Computed values

formula	space group	system	theory	remark	result
Mg3HfCo8	#156	-	PBEsol	-	a-axis length 4.754 Å; lattice parameter c 7.788 Å
Hf3Ru2Ir	#123	-	BLYP	-	average DOS within approximately ±0.4 eV of the Fermi level 0.600 states/eV per atom
AgCu2Al2	#127	neutral Al antisite on the Ag site (Al_Ag), 40-atom simulation cell, with respect to the elemental phases	MACE-MPA-0 (machine-learned potential)	-	defect formation enthalpy ΔHf 0.11 eV
Li4Sr4Bi3Sb	#107	-	HSE06	-	modulus of rigidity (Hill average) 23.60 GPa; isotropic Young's modulus in the Voigt–Reuss–Hill (VRH) scheme 57.03 GPa; formation energy referenced to the P4/nmm phases of LiSrBi and LiSrSb 1.275 meV per atom; Poisson's ratio (Voigt–Reuss–Hill average) 0.208; aggregate compressional wave velocity VP 3.443 km/s; aggregate shear-wave velocity VS 2.090 km/s
ThTl2Au2Te4	#12	-	r²SCAN	-	computed widest DOS gap near the Fermi level EF 1.049 eV; computed gap between the highest occupied and lowest unoccupied levels 1.049 eV
Ti4RuNi3Si4	#6	neutral Ru antisite on the Ti site (Ru_Ti) (site 1 of 4), 24-atom simulation cell, with respect to the elemental phases	r²SCAN	-	defect formation enthalpy ΔHf 0.86 eV
Ba3Ti2MnO9	#164	neutral vacant Ba site (Va_Ba) (site 2 of 2), 30-atom supercell	BLYP	-	total magnetic moment per cell 4 μ_B; largest local magnetic moment (spin contribution) 2.335 μ_B
CuAg3Mo2Te8	F222	-	HSE06	doubtful: it includes the strain energy of another functional's geometry	formation energy referenced to the P-42m phases of Cu2MoTe4 and Ag2MoTe4 -0.074 meV per atom
Cu2AgInP2O8	#12	-	r²SCAN	doubtful: the cell and its end members may not have kept one structure	formation energy referenced to the C2/m phases of Ag3InP2O8 and Cu3InP2O8 1.017 meV per atom
YP5	P21/m	(001) surface, 15.5 Å film	HSE12s	doubtful	work function 3.95 eV
FeAl6Si2	#189	-	PBEsol	-	incompressibility 104 GPa
Fr3CuAg2Sb2	#12	-	PBEsol	-	electron effective mass m* 0.29 m_e